{"formula": "a-InGaZnO₄ at a low density of 5.53 g/cm³", "case": "In atom (neighbours O at 2.15, 2.15, 2.18, 2.22, 2.30 and 2.45 Å; H at 2.15 Å; nearest metal Zn at 2.93 Å; 2.15 Å from the defect) at interstitial H (charge 0; as H on metal; nearest metals Zn at 1.8 Å, In at 2.2 Å, In at 3.0 Å, Zn at 3.1 Å and Zn at 3.3 Å)", "xc": "LAK on r2SCAN geometries", "remark": "a learned potential made the glass; the structure isn't a minimum in HSE06; this form is never the stable one in HSE06", "integrated s spin density within the atom's PAW sphere [electrons]": -0.006, "p component of the local spin magnetization in the PAW sphere [electrons]": -0.001, "on-site d spin population (PAW sphere) [electrons]": 0.006}
{"formula": "amorphous In-Ga-Zn-O (In:Ga:Zn = 1:4:1)", "case": "In atom (neighbours O at 2.08, 2.10, 2.13, 2.15 and 2.26 Å; nearest metal Ga at 3.10 Å; 6.3 Å from the defect) at an O vacancy holding one H (charge 0; as H on metal; the missing O was bonded to 3 Ga; nearest metals Ga at 1.8 Å, Ga at 2.0 Å, Ga at 2.3 Å, In at 2.9 Å and Zn at 3.1 Å)", "xc": "LAK on r2SCAN geometries", "remark": "a learned potential made the glass; the structure isn't a minimum in HSE06; this form is never the stable one in HSE06", "integrated s spin density within the atom's PAW sphere [electrons]": 0.002, "p component of the local spin magnetization in the PAW sphere [electrons]": 0.001, "on-site d spin population (PAW sphere) [electrons]": 0.000}
{"formula": "amorphous InZnO_x (In/Zn = 1/2)", "case": "In atom (neighbours O at 2.18, 2.21, 2.24 and 2.36 Å; H at 2.04 Å; nearest metal Zn at 2.98 Å; 2.04 Å from the defect) with the most spin in its sphere at an O vacancy holding one H (charge 0; as H on metal; the missing O was bonded to 1 In and 2 Zn; nearest metals Zn at 1.8 Å, Zn at 2.0 Å, In at 2.1 Å, In at 3.2 Å and Zn at 3.3 Å)", "xc": "LAK on r2SCAN geometries", "remark": "a learned potential made the glass; it may ionize in a larger cell; this form is never the stable one in HSE06", "integrated s spin density within the atom's PAW sphere [electrons]": 0.080, "p component of the local spin magnetization in the PAW sphere [electrons]": 0.045, "on-site d spin population (PAW sphere) [electrons]": 0.005}
{"formula": "amorphous Ga-Zn oxide (Ga:Zn = 1:2)", "case": "H atom (neighbours Ga at 1.55 Å (which has 3 O); nearest O at 2.74 and 2.85 Å) at an O vacancy holding one H (charge 0; as H on metal; the missing O was bonded to 2 Ga and 2 Zn; nearest metals Ga at 1.8 Å, Zn at 2.6 Å, Zn at 2.8 Å, Zn at 3.3 Å and Ga at 3.4 Å)", "xc": "r²SCAN", "remark": "a learned potential made the glass; this form is never the stable one in HSE06", "integrated s spin density within the atom's PAW sphere [electrons]": 0.002}
{"formula": "amorphous In-Ga-Zn-O (In:Ga:Zn = 1:3:6)", "case": "Zn atom (neighbours O at 1.94, 1.97, 2.00 and 2.37 Å; nearest metal Ga at 2.84 Å; 2.07 Å from the defect) at an O vacancy (charge +1; the missing O was bonded to 1 Ga and 3 Zn; nearest metals Ga at 1.7 Å, Zn at 2.1 Å, Zn at 2.4 Å, Zn at 2.7 Å and Zn at 3.3 Å)", "xc": "r²SCAN", "remark": "a learned potential made the glass; this form is never the stable one in HSE06", "integrated s spin density within the atom's PAW sphere [electrons]": 0.005, "p component of the local spin magnetization in the PAW sphere [electrons]": 0.004, "on-site d spin population (PAW sphere) [electrons]": 0.013}
{"formula": "amorphous In-Ga-Zn-O (In:Ga:Zn = 5:1:3)", "case": "O atom (neighbours Ga at 1.82 Å (which has 3 O), Zn at 2.01 Å (5 O), Zn at 2.02 Å (5 O), In at 2.40 Å (6 O); 2.68 Å from the defect) at an O vacancy (charge +1; the missing O was bonded to 2 In, 1 Ga and 1 Zn; nearest metals Ga at 1.8 Å, Zn at 2.0 Å, In at 2.5 Å, In at 3.0 Å and Ga at 3.5 Å)", "xc": "LAK on r2SCAN geometries", "remark": "a learned potential made the glass; this form is never the stable one in HSE06", "integrated s spin density within the atom's PAW sphere [electrons]": 0.003, "p component of the local spin magnetization in the PAW sphere [electrons]": 0.060}
{"formula": "Ga₂O₃ in the amorphous state", "case": "Ga atom (neighbours O at 1.92, 1.96, 1.97, 2.09, 2.14 and 2.17 Å; nearest metal Ga at 3.08 Å; 4.97 Å from the defect) at interstitial H (charge 0; as a hydroxyl; nearest metals Ga at 2.4 Å, Ga at 2.6 Å, Ga at 2.6 Å, Ga at 3.2 Å and Ga at 3.2 Å)", "xc": "LAK on r2SCAN geometries", "remark": "a learned potential made the glass; this form is never the stable one in HSE06", "integrated s spin density within the atom's PAW sphere [electrons]": 0.011, "p component of the local spin magnetization in the PAW sphere [electrons]": 0.006, "on-site d spin population (PAW sphere) [electrons]": 0.001}
{"formula": "amorphous InGaO_x (In/Ga = 3/1)", "case": "In atom (neighbours O at 2.09, 2.13, 2.19, 2.28, 2.36 and 2.38 Å; nearest metal In at 3.10 Å; 4.92 Å from the defect) at an O vacancy (charge +1; the missing O was bonded to 1 In and 2 Ga; nearest metals Ga at 1.7 Å, In at 2.1 Å, Ga at 2.1 Å, Ga at 3.2 Å and In at 3.2 Å)", "xc": "r²SCAN", "remark": "a learned potential made the glass; this form is never the stable one in HSE06", "integrated s spin density within the atom's PAW sphere [electrons]": 0.003, "p component of the local spin magnetization in the PAW sphere [electrons]": 0.002, "on-site d spin population (PAW sphere) [electrons]": 0.000}
{"formula": "amorphous In-Ga-Zn oxide (In:Ga:Zn = 1:3:2)", "case": "O atom (neighbours Ga at 1.81 Å (which has 4 O), Ga at 1.84 Å (4 O), Zn at 1.97 Å (4 O); 2.55 Å from the defect) at interstitial H (charge 0; as H on metal; nearest metals Zn at 1.7 Å, Ga at 2.8 Å, Ga at 2.8 Å, Zn at 3.0 Å and Zn at 3.1 Å)", "xc": "LAK on r2SCAN geometries", "remark": "a learned potential made the glass; the structure isn't a minimum in HSE06; this form is never the stable one in HSE06", "integrated s spin density within the atom's PAW sphere [electrons]": 0.006, "p component of the local spin magnetization in the PAW sphere [electrons]": 0.048}
{"formula": "amorphous InZnO_x (In/Zn = 1/1)", "case": "In atom (neighbours O at 2.11, 2.13, 2.18, 2.22, 2.25 and 2.33 Å; nearest metal Zn at 2.98 Å; 5.38 Å from the defect) at an O vacancy (charge +1; the missing O was bonded to 1 In and 2 Zn; nearest metals Zn at 1.7 Å, Zn at 1.9 Å, In at 2.4 Å, In at 3.4 Å and Zn at 3.6 Å)", "xc": "LAK on r2SCAN geometries", "remark": "a learned potential made the glass; it may ionize in a larger cell; this form is never the stable one in HSE06", "integrated s spin density within the atom's PAW sphere [electrons]": 0.003, "p component of the local spin magnetization in the PAW sphere [electrons]": 0.002, "on-site d spin population (PAW sphere) [electrons]": 0.001}
{"formula": "amorphous In-Ga-Zn oxide (In:Ga:Zn = 3:1:2)", "case": "O atom (neighbours Zn at 2.00 Å (which has 4 O), In at 2.13 Å (5 O), In at 2.14 Å (6 O); H at 2.27 Å; 2.27 Å from the defect) at interstitial H (charge 0; as H on metal; nearest metals Zn at 1.9 Å, In at 2.1 Å, In at 2.4 Å, Zn at 2.8 Å and In at 3.3 Å)", "xc": "r²SCAN", "remark": "a learned potential made the glass; the structure isn't a minimum in HSE06; this form is never the stable one in HSE06", "integrated s spin density within the atom's PAW sphere [electrons]": 0.005, "p component of the local spin magnetization in the PAW sphere [electrons]": 0.149}
{"formula": "amorphous InGaO_x (In/Ga = 1/1)", "case": "In atom (neighbours O at 2.14, 2.15, 2.16, 2.18, 2.18 and 2.23 Å; nearest metal Ga at 3.04 Å; 4.71 Å from the defect) at an O vacancy (charge +1; the missing O was bonded to 2 In and 1 Ga; nearest metals Ga at 1.7 Å, In at 1.9 Å, In at 2.7 Å, Ga at 3.1 Å and Ga at 3.3 Å)", "xc": "r²SCAN", "remark": "a learned potential made the glass; this form is never the stable one in HSE06", "integrated s spin density within the atom's PAW sphere [electrons]": 0.002, "p component of the local spin magnetization in the PAW sphere [electrons]": 0.002, "on-site d spin population (PAW sphere) [electrons]": 0.001}
{"formula": "amorphous In-Ga-Zn-O (In:Ga:Zn = 2:1:3)", "case": "Zn atom (neighbours O at 1.93, 1.94, 2.11 and 2.17 Å; H at 2.05 Å; nearest metal Zn at 2.87 Å; 2.05 Å from the defect) at interstitial H (charge 0; as H on metal; nearest metals Zn at 1.7 Å, Zn at 1.8 Å, Zn at 2.1 Å, Zn at 3.5 Å and Ga at 3.5 Å)", "xc": "HSE06 on r2SCAN geometries", "remark": "a learned potential made the glass; the structure isn't a minimum in HSE06; this form is never the stable one in HSE06", "integrated s spin density within the atom's PAW sphere [electrons]": -0.004, "p component of the local spin magnetization in the PAW sphere [electrons]": 0.001, "on-site d spin population (PAW sphere) [electrons]": 0.018}
{"formula": "amorphous In-Ga-Zn-O (In:Ga:Zn = 3:1:1)", "case": "In atom (neighbours O at 2.07, 2.17, 2.18, 2.19 and 2.40 Å; H at 1.91 Å; nearest metal Zn at 3.05 Å; 1.91 Å from the defect) at interstitial H (charge 0; as H on metal; nearest metals In at 1.9 Å, Ga at 2.0 Å, Zn at 2.4 Å, In at 3.5 Å and Zn at 3.6 Å)", "xc": "r²SCAN", "remark": "a learned potential made the glass; the structure isn't a minimum in HSE06; this form is never the stable one in HSE06", "integrated s spin density within the atom's PAW sphere [electrons]": -0.009, "p component of the local spin magnetization in the PAW sphere [electrons]": -0.001, "on-site d spin population (PAW sphere) [electrons]": 0.019}
{"formula": "amorphous In-Ga-Zn oxide (In:Ga:Zn = 2:1:1)", "case": "O atom (neighbours Ga at 1.86 Å (which has 3 O), Zn at 2.02 Å (4 O), In at 2.20 Å (6 O), Zn at 2.37 Å (6 O); 3.02 Å from the defect) at an O vacancy (charge +1; the missing O was bonded to 1 Ga and 2 Zn; nearest metals Ga at 1.8 Å, Zn at 2.0 Å, Zn at 2.8 Å, Zn at 3.0 Å and Zn at 3.3 Å)", "xc": "HSE06 on r2SCAN geometries", "remark": "a learned potential made the glass; this form is never the stable one in HSE06", "integrated s spin density within the atom's PAW sphere [electrons]": 0.005, "p component of the local spin magnetization in the PAW sphere [electrons]": 0.055}
{"formula": "amorphous In-Ga-Zn oxide (In:Ga:Zn = 1:1:2)", "case": "O atom (neighbours Ga at 1.83 Å (which has 3 O), Ga at 1.84 Å (4 O), Zn at 2.05 Å (4 O); 3.64 Å from the defect) at an O vacancy (charge +1; the missing O was bonded to 1 In, 1 Ga and 2 Zn; nearest metals Zn at 2.2 Å, Ga at 2.3 Å, In at 2.5 Å, Zn at 2.7 Å and Zn at 2.9 Å)", "xc": "LAK on r2SCAN geometries", "remark": "a learned potential made the glass; this form is never the stable one in HSE06", "integrated s spin density within the atom's PAW sphere [electrons]": 0.007, "p component of the local spin magnetization in the PAW sphere [electrons]": 0.083}
{"formula": "amorphous In-Ga-Zn-O (In:Ga:Zn = 1:2:1)", "case": "In atom (neighbours O at 2.03, 2.11, 2.14, 2.20 and 2.36 Å; nearest metal Ga at 3.15 Å; 2.75 Å from the defect) at an O vacancy (charge +1; the missing O was bonded to 3 In; nearest metals In at 2.0 Å, In at 2.2 Å, In at 2.8 Å, Ga at 3.3 Å and Ga at 3.9 Å)", "xc": "r²SCAN", "remark": "a learned potential made the glass; this form is never the stable one in HSE06", "integrated s spin density within the atom's PAW sphere [electrons]": 0.004, "p component of the local spin magnetization in the PAW sphere [electrons]": 0.000, "on-site d spin population (PAW sphere) [electrons]": 0.000}
{"formula": "amorphous Ga-Zn oxide (Ga:Zn = 5:1)", "case": "Ga atom (neighbours O at 1.82, 1.84, 1.84 and 1.85 Å; nearest metal Ga at 2.80 Å; 4.08 Å from the defect) at an O vacancy (charge +1; the missing O was bonded to 3 Ga and 1 Zn; nearest metals Ga at 1.6 Å, Zn at 2.2 Å, Ga at 2.5 Å, Ga at 2.5 Å and Ga at 3.2 Å)", "xc": "HSE06 on r2SCAN geometries", "remark": "a learned potential made the glass; this form is never the stable one in HSE06", "integrated s spin density within the atom's PAW sphere [electrons]": 0.007, "p component of the local spin magnetization in the PAW sphere [electrons]": 0.007, "on-site d spin population (PAW sphere) [electrons]": 0.000}
{"formula": "amorphous In-Ga-Zn oxide (In:Ga:Zn = 4:1:1)", "case": "In atom (neighbours O at 2.05, 2.11, 2.14, 2.23 and 2.26 Å; nearest metal In at 3.14 Å; 2.35 Å from the defect) at an O vacancy (charge +1; the missing O was bonded to 4 In; nearest metals In at 2.2 Å, In at 2.2 Å, In at 2.3 Å, In at 2.7 Å and In at 3.8 Å)", "xc": "r²SCAN", "remark": "a learned potential made the glass; it may ionize in a larger cell; this form is never the stable one in HSE06", "integrated s spin density within the atom's PAW sphere [electrons]": 0.012, "p component of the local spin magnetization in the PAW sphere [electrons]": 0.007, "on-site d spin population (PAW sphere) [electrons]": 0.004}
{"formula": "amorphous InGaO_x (In/Ga = 2/1)", "case": "In atom (neighbours O at 2.06, 2.08, 2.11, 2.15 and 2.44 Å; nearest metal In at 3.26 Å; 5.48 Å from the defect) at an O vacancy holding one H (charge 0; as H on metal; the missing O was bonded to 2 In and 1 Ga; nearest metals Ga at 1.9 Å, In at 2.2 Å, In at 2.3 Å, In at 3.4 Å and In at 3.5 Å)", "xc": "LAK on r2SCAN geometries", "remark": "a learned potential made the glass; this form is never the stable one in HSE06", "integrated s spin density within the atom's PAW sphere [electrons]": 0.002, "p component of the local spin magnetization in the PAW sphere [electrons]": 0.000, "on-site d spin population (PAW sphere) [electrons]": 0.000}
{"formula": "amorphous GaZnO_x (Ga/Zn = 2/1)", "case": "H atom (neighbours Ga at 1.60 Å (which has 3 O), Zn at 1.92 Å (3 O); nearest O at 2.68 and 2.74 Å) at an O vacancy holding two H (charge +1; as two H on metals; the missing O was bonded to 2 Ga and 2 Zn; nearest metals Ga at 2.2 Å, Zn at 2.4 Å, Ga at 2.4 Å, Zn at 2.6 Å and Ga at 3.6 Å)", "xc": "r²SCAN", "remark": "a learned potential made the glass; this form is never the stable one in HSE06", "integrated s spin density within the atom's PAW sphere [electrons]": 0.000}
{"formula": "amorphous In-Ga-Zn-O (In:Ga:Zn = 2:3:1)", "case": "In atom (neighbours O at 2.09, 2.13, 2.14, 2.15 and 2.30 Å; nearest metal Ga at 3.18 Å; 4.09 Å from the defect) at an O vacancy (charge +1; the missing O was bonded to 1 In and 2 Ga; nearest metals Ga at 1.7 Å, In at 2.1 Å, Ga at 2.6 Å, Ga at 2.6 Å and Ga at 3.4 Å)", "xc": "LAK on r2SCAN geometries", "remark": "a learned potential made the glass; this form is never the stable one in HSE06", "integrated s spin density within the atom's PAW sphere [electrons]": 0.001, "p component of the local spin magnetization in the PAW sphere [electrons]": 0.000, "on-site d spin population (PAW sphere) [electrons]": 0.000}
{"formula": "amorphous In-Ga-Zn-O (In:Ga:Zn = 5:1:6)", "case": "In atom (neighbours O at 2.02, 2.12, 2.14 and 2.39 Å; nearest metal Zn at 2.93 Å; 1.66 Å from the defect) with the most spin in its sphere at an O vacancy (charge +1; the missing O was bonded to 2 In and 2 Zn; nearest metals In at 1.7 Å, In at 2.1 Å, Zn at 2.4 Å, Zn at 2.7 Å and Zn at 2.9 Å)", "xc": "LAK on r2SCAN geometries", "remark": "a learned potential made the glass; it may ionize in a larger cell; this form is never the stable one in HSE06", "integrated s spin density within the atom's PAW sphere [electrons]": 0.111, "p component of the local spin magnetization in the PAW sphere [electrons]": 0.082, "on-site d spin population (PAW sphere) [electrons]": 0.001}
{"formula": "amorphous InGaO_x (In/Ga = 1/2)", "case": "In atom (neighbours O at 2.07, 2.11, 2.13 and 2.24 Å; nearest metal Ga at 2.81 Å; 2.77 Å from the defect) with the most spin in its sphere at an O vacancy holding one H (charge 0; as H on metal; the missing O was bonded to 3 In and 1 Ga; nearest metals Ga at 1.8 Å, In at 2.2 Å, In at 2.4 Å, In at 2.8 Å and Ga at 3.0 Å)", "xc": "HSE06 on r2SCAN geometries", "remark": "a learned potential made the glass; this form is never the stable one in HSE06", "integrated s spin density within the atom's PAW sphere [electrons]": 0.095, "p component of the local spin magnetization in the PAW sphere [electrons]": 0.061, "on-site d spin population (PAW sphere) [electrons]": 0.016}
{"formula": "amorphous GaZnO_x (Ga/Zn = 1/1)", "case": "Ga atom (neighbours O at 1.84, 1.85, 1.86 and 1.89 Å; nearest metal Zn at 3.18 Å; 4.83 Å from the defect) at an O vacancy (charge +1; the missing O was bonded to 1 Ga and 3 Zn; nearest metals Ga at 1.8 Å, Zn at 2.1 Å, Zn at 2.7 Å, Ga at 2.8 Å and Zn at 3.1 Å)", "xc": "LAK on r2SCAN geometries", "remark": "a learned potential made the glass; this form is never the stable one in HSE06", "integrated s spin density within the atom's PAW sphere [electrons]": 0.004, "p component of the local spin magnetization in the PAW sphere [electrons]": 0.005, "on-site d spin population (PAW sphere) [electrons]": 0.001}